Simulation summary

When the reaction SiH4* → SiH3* + H* on Co/Si-terminated CoSi(100) precovered with 20.5 Co per nm² (1.17 nm² cell) is calculated with rev-vdW-DF2 (remark: not checked against measurements; it may split as it lands; an adsorbed state may be short-lived), the reaction energy with each species adsorbed separately is -1.06 eV. When the ligand transfer F* + AlCl3 → Cl* + AlFCl2, which hands Cl to a top Al atom (originally bonded to 3 O and 3 F) on F-terminated α-Al₂O₃(0001) (15.3 F/nm²) (1.37 nm² cell) is calculated with ωB97M-V//r²SCAN+rVV10 (remark: not checked against measurements; a surface atom is also pulled from its site), the final-state energy before desorption, relative to the separated reactants is 0.78 eV. We ran r²SCAN+rVV10//rev-vdW-DF2 on the reaction SiH2OC(CH3)(CHC(CH3)(O))* → acac* + SiH2* on Mo(321) (acac: acetylacetonate) (remark: not checked against measurements) and found that its reaction energy with each species adsorbed separately is -0.56 eV. We ran HSE06-D3(BJ)//r²SCAN+rVV10 on the reaction butanal → butanal* (bound by its C and its O) on hydroxylated (1̄11) surface of monoclinic ZrO₂, with 4.5 bridging OH groups per nm² (1.33 nm² cell) (remark: not checked against measurements) and found that its reaction energy from the separated reactants to the adsorbed products is -1.22 eV.